r2SCAN+rVV10 run on Rb2Rh3Te6 (space group C2/m) finished: ρ = 6.05 g/cm³, energy relative to competing phases = 31 meV per atom, cohesion energy = 3.71 eV/atom, N(EF) = 0.33 per eV per atom
DFT-PBEsol run on pyrochlore La2Hf2O7 (space group Fd-3m) finished: high-frequency dielectric constant ε∞ = 4.71, lowest zone-center optical phonon frequency = 53 cm-1, highest zone-centre vibrational frequency including the LO shift = 747 cm-1, mean polar phonon frequency = 169 cm-1
the bands' velocities (r2SCAN, with PBEsol's spin-orbit correction) run on Ta₃B₂ (space group P4/mbm) finished: r2SCAN plasma energy including any spin-orbit correction = 4.57 eV
DFT-r2SCAN run on GaAl2N3 (space group Cm) (remark: without LO-TO splitting) finished: highest Γ-point phonon frequency = 792 cm-1
r2SCAN+rVV10 run on Ba₆Bi₃O (space group Cmc2₁) finished: enthalpy of formation = -1.40 eV/atom
r2SCAN, from the optical spectrum run on Ca2Rh12Sb7 (space group P-6) finished: Drude plasma energy ħω_p = 1.77 eV
DFT-r2SCAN run on ordered Sr₀.₇₅Ca₀.₂₅Ge₂ (space group R32), (112̄3) surface finished: γ_surf = 0.64 J/m^2
DFT-r2SCAN run on Dy₂CO (space group C2/c) finished: modulus of rigidity = 108 GPa, tensile modulus = 259 GPa
DFT-r2SCAN run on wurtz-stannite Ag2HgGeS4 (space group Pmn21), temperature: 300 finished: lattice contribution to the thermal conductivity at 300 K, maximized over direction (Boltzmann equation, r2SCAN functional) = 0.45 W/mK, κL (avg., isotopically pure, 300 K, r2SCAN-BTE) = 0.39 W/mK, four-phonon contribution to the total scattering rate of heat-carrying phonons at 300 K (BTE, r2SCAN) = 33.9 %, Λ at κ_cum/κL = 0.5 (r2SCAN phonon BTE, 300 K) = 13.5 nm, aa component of the lattice thermal conductivity tensor at 300 K (BTE with r2SCAN force constants) = 0.45 W/mK, lattice thermal conductivity along the b axis at 300 K (BTE, r2SCAN) = 0.32 W/mK
DFT-r2SCAN run on epsilon-Cu₃Sn (space group Pmmn) finished: ρ = 9.16 g/cm³, energy relative to competing phases = 32 meV per atom, cohesion energy = 3.70 eV/atom, N(EF) = 0.26 per eV per atom [lab value: density = 8.9 g/cm³ (orthorhombic Cu3Ti type)]
DFT-r2SCAN run on Nb₂RuB₂ (space group P4/mnc) finished: modulus of rigidity = 161 GPa, tensile modulus = 406 GPa
DFT-r2SCAN run on Sr₃Pd₂Zn₂P₄ (space group P3̄m1) finished: mean atomic volume = 21.4 Å³ per atom